DFT results

Q: What does PBE0 give for a Mg_Hf-Zr_Hf pair in polar orthorhombic HfO2 (Pca2_1)?
A: The (0/2−) defect level above the top of the valence band is 1.76 eV.

Q: What does HSE give for interstitial Lu in Lu2SiO5 (P21/c)?
A: The (3+/2+) defect level above the top of the valence band is 4.12 eV, the (3+/2+) defect level below the bottom of the conduction band is 2.23 eV, the (2+/+) defect level above the top of the valence band is 5.19 eV, the (2+/+) defect level below the bottom of the conduction band is 1.16 eV, the (+/0) defect level above the top of the valence band is 5.68 eV and the (+/0) defect level below the bottom of the conduction band is 0.67 eV.

Q: What does r²SCAN with HSE06 band edges give for a F_S center in Bi4Cu4S9 (Pnma) (4c (0.03, 0.25, 0.88))?
A: The (+/−) defect level above the top of the valence band is 1.10 eV and the (+/−) defect level below the bottom of the conduction band is 0.45 eV.

Task: estimate the HSE result for an Al_Si-P_Si pair in hafnon (HfSiO4) (remark: Al_Si–P_Si(-2) has rearranged away from the named sites).
Answer: (0/2−) defect level above the top of the valence band 5.96 eV and (0/2−) defect level below the bottom of the conduction band 1.28 eV

Q: What does r²SCAN with HSE06 band edges give for a V_Zn center in Sr3ZnPdO6 (R-3c)?
A: The (−/2−) defect level above the top of the valence band is 1.48 eV and the (−/2−) defect level below the bottom of the conduction band is 2.34 eV.

Q: What does HSE give for a La_Hg center in Mg2HgSe3 (Cc) (remark: further charges may be stable)?
A: The (+/0) defect level above the top of the valence band is 2.17 eV and the (+/0) defect level below the bottom of the conduction band is 0.03 eV.

Q: What does r²SCAN+rVV10 with HSE06 band edges give for a terbium dopant on a tin site in Janus SnSeS (P3m1, #156) (remark: further charges may be stable; 4f levels left out)?
A: The (0/−) defect level above the top of the valence band is 0.63 eV and the (0/−) defect level below the bottom of the conduction band is 0.99 eV.

Task: estimate the HSE result for an Y_Hf-H_i pair in ordered Hf0.5Zr0.5O2 (Pc) (long-range-ordered alloy).
Answer: (+/0) defect level above the top of the valence band 0.43 eV, (+/0) defect level below the bottom of the conduction band 5.15 eV, (0/2−) defect level above the top of the valence band 4.02 eV and (0/2−) defect level below the bottom of the conduction band 1.57 eV

Task: estimate the r²SCAN with HSE06 band edges result for a V_Ba center in BaTe2O6 (Cmcm) (remark: further charges may be stable).
Answer: (2+/+) defect level above the top of the valence band 0.68 eV, (2+/+) defect level below the bottom of the conduction band 2.66 eV, (+/0) defect level above the top of the valence band 0.69 eV, (+/0) defect level below the bottom of the conduction band 2.64 eV, (0/−) defect level above the top of the valence band 0.96 eV and (0/−) defect level below the bottom of the conduction band 2.37 eV

Task: estimate the PBE0 result for a N_O-Nb_Zr pair in baddeleyite (ZrO2) (remark: N_O–Nb_Zr(+6) may not be converged; N_O–Nb_Zr(+5) may not be converged).
Answer: (6+/5+) defect level above the top of the valence band 1.35 eV

Task: estimate the HSE result for a H_i center in AgHg2AlS4 (I-42m).
Answer: (+/0) defect level above the top of the valence band 1.57 eV and (+/0) defect level below the bottom of the conduction band 0.00 eV

Q: What does DD-RSH-CAM give for a F_Se center in beta-SnSe (remark: By its imaginary polar vibration the perfect crystal would distort at 0 K, and these numbers are for the undistorted form)?
A: The (+/0) defect level above the top of the valence band is 0.33 eV and the (+/0) defect level below the bottom of the conduction band is 0.00 eV.